First-principles data

We ran RPBE//rev-vdW-DF2 on the reaction cyclo[CH(SiCl)CHCHCHCH]* → (Cp)* + SiCl* on Sc/Si-terminated ScSi(010) (axes c < a < b) (remark: not checked against measurements; a bond is so stretched that an adsorbate may be little more than its pieces) and found that its ΔE of reaction with adsorbates at infinite separation is -1.98 eV. We ran DD-PBE0 on HSE06 geometries on interstitial Mo in alpha-Al2O3 [R-3c] (charge +2, spin 1, about S6 symmetry, nucleus: Al with 6 O at 1.79 to 2.13 Å, 2.3 Å from the atom with the most spin, mean of 2 alike) (remark: the isotropic part lacks core polarization) and found that its isotropic hyperfine parameter a for ²⁷Al is -19.4 MHz and its ²⁷Al dipolar hyperfine coupling b (A_∥ = a_iso + 2b) is 0.55 MHz. When an ordered monolayer of the phosphonic acid C11H26NO3P (R-PO(OH)2 → RPO3H* + H*, R = 11-aminoundecyl, H* on a surface anion) on adsorbate-free monoclinic WO3(001) surface (areal density 1.84 nm⁻², 1-molecule supercell) is calculated with r²SCAN+rVV10 on rev-vdW-DF2 geometries (remark: not checked against measurements; protons moved, so the layer isn't quite the equation's product), the monolayer formation energy per molecule from the uncoated substrate and the vapor (negative values favorable) is -2.96 eV. When the etch step *Zn + *SH + HCl(g) → *Zn-Cl + H2S(g) (HCl turning SH into H2S; once the site has reacted with 1 HCl) on clean zincblende ZnS(110) (lateral cell area of 1.22 nm²) is calculated with rev-vdW-DF2//r²SCAN+rVV10 (remark: not checked against measurements), the energy of adsorption before the reaction step (negative if bound) is -0.59 eV and the energy of the separated products relative to the separated reactants is 0.30 eV. When the Re_Ge defect in Ge4Se3S [P-1, triclinic] (chemically ordered alloy, 2i lattice site, coordination shell of 1 S and 2 Se with mean radius 2.53 Å) is calculated with r²SCAN+rVV10 (remark: the spin is unsure), the unpaired-electron count n_unp at a net charge of +1 is 2, the unpaired-electron count n_unp at a net charge of 0 is 1, the unpaired-electron count n_unp at a net charge of -1 is 0.0, the local magnetic moment on the Re atom in charge state +1, within its PAW sphere is 1.37 μB and the local magnetic moment on the Re atom in charge state 0, within its PAW sphere is 0.80 μB. We ran r²SCAN on the Ti_Si defect in palladium silicide [P-62m, hexagonal] (most favorable crystallographically distinct site) and found that its partial charge on titanium from Bader analysis is 1.55 e, its μ(Ti) is 0 μB, its defect relaxation volume is 4.8 Å³ and its nearest Ti–Pd separation is 2.48 Å. We ran r²SCAN+rVV10 on Mo_6 on fully CH3-terminated Si(111) (one CH3 on each top Si atom) (remark: this method missed its lab check; reactions weren't searched for, so a lower one may exist) and found that its energy of the surface-bond-breaking configuration relative to the lowest-energy intact configuration is -5.78 eV. When the aqueous cleavage of the Si-H bond of Si(SiH3)F2-H (a cluster model of silicon) by water (helped by H3PO4) (3 further explicit waters, etchant at 1 mol/L, associative path) is calculated with LC-ωPBE-D3(BJ)/SMD//B3LYP-D4 (remark: this method missed its lab check), the reactant-complex free energy at 25 °C, referenced to the free reactants is 15.1 kJ/mol, the Gibbs free energy of the first transition state (Si-O bond formation and H transfer) relative to the separated reactants at 25 °C is 52.0 kJ/mol, the Gibbs free energy change for forming the intermediate adduct from the separated reactants at 25 °C is 30.4 kJ/mol, the ΔG(TS2, Si–H cleavage + H transfer) vs. separated reactants at 25 °C is 69.3 kJ/mol and the G(product complex) − G(separated reactants) at 25 °C is -72.7 kJ/mol. We ran ωB97M-V/SMD//B3LYP-D4 on Zr–O bond cleavage in Zr(OH)F2-OZr(OH)3 (a cluster model of ZrO2) by H2O2 in aqueous solution with the reagent's O–O bond left intact (3 additional explicit waters, etchant concentration 1 mol/L, via initial coordination of the entering group to the metal) (remark: this method missed its lab check; includes the metal's uptake of water; the metal may hold too few waters; forms with a further bridge, which can be much lower, were left out) and found that its electronic energy of the third intermediate relative to the separated reactants, with the bond whole and a new group other than water on the metal is -189.8 kJ/mol, its ΔE_elec of TS4 (Zr–O cleavage) vs. separated reactants is -128.9 kJ/mol and its electronic energy of the exit-channel complex relative to the separated-reactant asymptote is -147.2 kJ/mol. When Ga-on-As substitution close to the Al2O3/In0.5Ga0.5As(110) heterointerface (5.1 Å deep in In0.5Ga0.5As, measured from interface 1 (upper (110) face of In0.5Ga0.5As against Al2O3), 2 Ga + 2 In neighbours) is calculated with HISS (remark: one site in one model; the same calculation in HSE06 missed its lab check), the effective electron correlation energy, U_eff, of the defect in charge state +1 is 0.24 eV, the effective electron correlation energy, U_eff, of the defect in charge state 0 is 0.34 eV and the effective electron correlation energy, U_eff, of the defect in charge state -1 is 0.37 eV. When ZnSe (F-43m) with Cl on 1.56% of the Se sites (3.4×10²⁰ cm⁻³) (periodic array of neutral dopants, at the undoped r2SCAN lattice, no spin-orbit coupling) is calculated with r²SCAN (remark: not checked against measurements), the calculated undoped host band gap is 1.850 eV. We ran RPBE + harmonic transition-state theory on rescaled r²SCAN geometries and vibrations on a single O atom inserted into amorphous Ta36Si14N50 (averaged over cells, tunneling neglected) (remark: not checked against measurements; a most stable site has a host atom moved to another place, and a lower one may have been missed; one hop may have a higher saddle; the chain of hops may not join up in DFT; leaves out a cell with no converged saddle; for H in metallic glasses such barriers are mostly above the measured ones; a learned potential made the glass; may be off by several orders of magnitude) and found that its common logarithm of the diffusion coefficient D (m² s⁻¹) at 25 °C is -50.2, its common logarithm of the diffusion coefficient D (m² s⁻¹) at 100 °C is -41.4 and its common logarithm of the diffusion coefficient D (m² s⁻¹) at 400 °C is -25.9. When the reaction Ti(CH3)2Cp2* → Ti(CH2)(CH3)Cp2* + H* on Si-terminated C54-TiSi2(111) precovered with 2.8 (Cp) per nm² (simulation cell of 1.82 nm² in the surface plane) is calculated with optB88-vdW//rev-vdW-DF2 (remark: the same calculation in rev-vdW-DF2 missed its lab check on clean surfaces' barriers; the layer rearranges into a higher form than its reference, and a lower one may exist; any barrier to entering the layer is left out), the apparent activation barrier, referenced to the gas-phase reactant is 0.11 eV. When one HF molecule in vitreous GeSe2 (at one cell's bottleneck, in a ring of 10 Ge and 10 Se atoms, centred 2.55 Å from the nearest atom of the undisturbed glass, closest contact H to Se 2.11 Å) is calculated with PBE0-D3(BJ) on r²SCAN+rVV10 geometries (remark: not checked against measurements; a learned potential made the glass), the E_TS − E_gas for permeation (TS: highest point of the easiest path through the glass, gas: free-gas reference state) is 0.04 eV and the activation energy for diffusion, from the most stable site to the top of the easiest path through the glass is 0.42 eV. When a Ga atom (with a share of the trapped electrons; neighbours O at 1.85, 1.94 and 2.00 Å; nearest metal Ga at 2.47 Å; 0.93 Å from the defect) at an O vacancy (charge 0; the missing O was bonded to 2 Ga and 1 Zn; nearest metals Ga at 0.9 Å, Ga at 2.0 Å, Zn at 2.2 Å, Zn at 2.9 Å and Ga at 3.2 Å) in amorphous In-Ga-Zn-O (In:Ga:Zn = 2:3:1) is calculated with r²SCAN ΔSCF (remark: not checked against measurements; a learned potential made the glass; includes a lasting rearrangement of the glass), the Ga 2p XPS binding energy shift vs. the mean over Ga atoms in the defect-free film is -0.09 eV. When the aqueous cleavage of the Si-O bond of Si(CH=CH2)(CH3)2-OSiH3 (a cluster model of a silylated oxide or low-k film) by HF2⁻ (3 further explicit waters, etchant at 1 mol/L, associative path) is calculated with B3LYP-D4/C-PCM (remark: this method missed its lab check), the free-energy increase ΔG at 25 °C between the two states identified by ωB97M-V as setting the barrier is 91.4 kJ/mol. We ran HSE06-D3(BJ)//r²SCAN+rVV10 on the reaction O-B(OEt)2* + H2O → O-B(OH)(OEt)* + EtOH (co-reactant's ligand exchange; following O-H* + B(OEt)3 → O-B(OEt)2* + EtOH; the grafted B is bonded to one O of the surface) on α-cristobalite SiO2(101) with a single-silanol surface concentration of 4.9 × 10¹⁴ cm⁻² (periodic cell with a 1.63 nm² cross section) (remark: not checked against measurements) and found that its energy change on reactant adsorption (adsorbed minus separated) is -0.73 eV, its E_rxn (non-interacting reactants to non-interacting products) is 0.26 eV, its E(separated products) − E(separated reactants) at the best site found is 0.10 eV, its ΔE_rxn from separated reactants to products still adsorbed on the surface is -0.59 eV and its gaseous product desorption energy is 0.85 eV. When 1L-PtSe2 on polar 1L-Al2Se3 (α-In2Se3 type) (1×1/1×1 stacking, polar layer strained to match, polarization pointing toward PtSe2 on its tetrahedral side) is calculated with HSE06 on r²SCAN+rVV10 geometries (remark: not checked against measurements), the valence-band offset ΔE_v (PtSe2 minus polar layer) is -1.017 eV, the top of the PtSe2 valence band referred to the vacuum level under the polar layer is -7.977 eV and the PtSe2 CB edge vs. vacuum below the polar layer is -6.022 eV. When a surface O atom (bonded to H and 2 Mo; donating an H bond to O; 0.5 Å above the adsorbate-free surface's top heavy atom) beside reacted BuPO3H2 (split into C4H10O3P (on Mo) and H (on O)) on Mo(110) with half a monolayer of O adsorbed at three-fold hollows in a (2×1) pattern (coverage 0.55 × 10¹⁴ cm⁻²) is calculated with r²SCAN+rVV10 (remark: other products may be lower), the oxygen–hydrogen bond length is 0.97 Å, the minimum O–Mo bond length is 2.08 Å, the maximum bond distance r_max(O–Mo) is 2.11 Å and the hydrogen-bond distance from the donated H to the O acceptor is 1.88 Å. When a neutral Bi atom on Si's site in hydrogen-covered silicon (001)-2×1 surface with its in-plane lattice parameter changed by +3.0% (2.51 nm² slab cell) is calculated with rev-vdW-DF2//r²SCAN+rVV10 (remark: r2SCAN+rVV10 missed its lab check), the E_seg(9→1), top layer, negative = favourable is 0.23 eV, the segregation energy from the ninth to the second atomic layer, negative if favourable is -0.28 eV, the segregation energy from layer 9 to layer 3 (between dimer rows), negative if favorable is -0.27 eV, the E_seg, 9th → 3rd layer, under a dimer row (negative if favorable) is 0.10 eV, the fourth-layer segregation energy between the dimer rows, referenced to the ninth layer, negative if favourable is -0.15 eV and the E_seg, 9th → 4th layer, under a dimer row (negative if favorable) is 0.19 eV. When Hf on Zr's site in ZrO2 [P42/nmc] is calculated with HSE (remark: this charge state isn't settled), the d_NN(Hf–O) at q = +2 is 2.01 Å and the displacement of Hf from the lattice site in charge state +2 is 0.29 Å. When a parallel bilayer of boron phosphide with its upper layer shifted 5/12 of the cell's long diagonal from Ab Ab stacking (sites lettered from the bottom, anions in capitals, Ab Bc is at 1/3) is calculated with r²SCAN+rVV10 (remark: not checked against measurements), the energy relative to Ab Bc stacking is 4.45 meV per unit cell, the vertical separation between the closest atomic planes of neighboring layers is 3.774 Å and the ΔV (top vacuum − bottom vacuum) is 95.2 mV. When the reaction CH3CH(CH3)OH* → CH3CH(CH2)OH* + H* on Ir(111) precovered with 2.5 Me-amd per nm² (1.61 nm² cell, Me-amd: N,N'-dimethylacetamidinate) is calculated with harmonic transition-state theory on r²SCAN+rVV10//rev-vdW-DF2 (remark: the same calculation in rev-vdW-DF2 missed its lab check on clean surfaces' barriers; may be too fast, as any rise to the separated fragments isn't counted), the base-10 logarithm of the forward reaction rate constant in s⁻¹ at 200 °C is 3.2, the base-10 logarithm of the forward reaction rate constant in s⁻¹ at 300 °C is 4.8 and the base-10 logarithm of the forward reaction rate constant in s⁻¹ at 400 °C is 5.8. We ran harmonic transition-state theory on optB88-vdW//rev-vdW-DF2 on the reaction CH2C(O)CHC(CH2)O* + O* → CH2C(O)CHC(CH)O* + OH* on Rh(100) (remark: the same calculation in rev-vdW-DF2 missed its lab check on barriers) and found that its log10 of the forward reaction rate per site in s⁻¹ at unit coverages and 200 °C is 0.2, its log10 of the forward reaction rate per site in s⁻¹ at unit coverages and 300 °C is 2.3, its log10 of the forward reaction rate per site in s⁻¹ at unit coverages and 400 °C is 3.9 and its lg(k_rev/s⁻¹) at 300 °C, site-normalised, unit coverages is 4.5. When Si–O bond cleavage in Si(OSiH3)(OH)F-OSiH3 (SiO2 cluster model) by HF2⁻ and NH4⁺ in aqueous solution (with 3 extra water molecules treated explicitly, 1 mol L⁻¹ preassembled etchant, via an associative pathway) is calculated with ωB97M-V/SMD//B3LYP-D4 (remark: this method missed its lab check), the ΔG‡ component at 25 °C from the electronic energy in vacuum is -41.7 kJ/mol, the solvation part of ΔG_act (continuum model, T = 25 °C) is 12.2 kJ/mol, the zero-point vibrational energy (ZPVE) contribution to the Gibbs energy of activation at 25 °C is 12.4 kJ/mol, the thermal enthalpy term ΔH‡_therm of the Gibbs energy of activation at 25 °C is -2.3 kJ/mol and the entropic component of the activation free energy (−TΔS, 25 °C) is 60.3 kJ/mol. We ran HSE06 on r²SCAN geometries on an O atom (bonded to 2 In and 2 Ga; 3.87 Å from the defect) at an O vacancy holding one H (charge -1; as H on metal; the missing O was bonded to 4 In; nearest metals In at 2.1 Å, In at 2.2 Å, In at 2.3 Å, In at 2.4 Å and Ga at 2.7 Å) in amorphous oxide of In and Ga in the atomic ratio 2:1 (remark: such values missed their lab check; a learned potential made the glass; it may ionize in a larger cell; metals trap two of the electrons, and in HSE06 such forms are almost never as stable as charge +1) and found that its ¹⁷O C_Q is 3.53 MHz. When an In atom (bonded to 5 O; 3.74 Å from the defect) at an O vacancy holding one H (charge +1; as H on metal; the missing O was bonded to 4 In; nearest metals In at 1.9 Å, In at 2.4 Å, In at 2.4 Å, In at 2.8 Å and Zn at 3.5 Å) in amorphous oxide of In and Zn in the atomic ratio 2:1 is calculated with LAK on r²SCAN geometries (remark: such values missed their lab check, which had only other elements; a learned potential made the glass), the ¹¹⁵In C_Q is 303 MHz. When the gas-phase protolysis ScCp2Cl + HCOOH → Sc(HCOO)Cp2 + HCl is calculated with ωB97X-D3(BJ), the Δ_rS(298 K, 1 bar) is -42.6 J/(mol K) and the change in zero-point energy on reaction is -10.7 kJ/mol. We ran r²SCAN on polar orthorhombic (Pca21) HfO2 with Lu on 6.25% of the cation sites and compensating vacancies on 1.56% of the O sites ((111)-oriented film at +2% epitaxial strain, biaxial, one Hf30Lu2O63 special quasirandom structure, uniform switching in which polar layers become spacers and vice versa) (remark: not checked against measurements; another path to the same state is lower) and found that its ferroelectric switching energy barrier is 50.7 meV per formula unit. We ran HISS on N_O-H complex near the a-Al2O3/a-InGaZnO4 interface (6.5 Å deep in a-InGaZnO4, measured from interface 1) (remark: one site in one model; the glass itself may hold the carrier; the passivant doesn't stay bonded at the defect; includes a wider rearrangement of the stack; the same calculation in HSE06 missed its lab check) and found that its +3/0 CTL referenced to the VBM of amorphous InGaZnO4 is 2.68 eV. We ran PBE0-D3(BJ)/SMD//B3LYP-D4 on the Si–C bond-breaking reaction between H2O and the organosilicate low-k model compound SiF3-CH3 in the aqueous phase (1 additional explicit water molecule(s), neat water, associative pathway) (remark: this method missed its lab check; the change with temperature is unreliable) and found that its common logarithm of the transition-state theory (TST) rate per bond per second in pure water at 80 °C is -11.8 and its common logarithm of the transition-state theory (TST) rate per bond per second in pure water at 160 °C is -8.7. We ran PBEsol on HSE06 geometries on a nearest-neighbor Y_Hf–Sc_Hf pair in monoclinic hafnium oxide (charge -1, spin 1/2, about C1 symmetry, nucleus: Y with 7 O at 2.18 to 2.37 Å, part of the defect, 3.63 Å from the atom with the most spin) (remark: this charge is never the stable one) and found that its N↑ − N↓ in the atom's Voronoi cell is -0.001 electrons.